[MACE-MPA-0 (machine-learned potential)] Ni-Ag-Al compound Ni₂AgAl₄ [R3m]: lowest optical phonon at the zone centre (negative if imaginary) = 48.63 cm⁻¹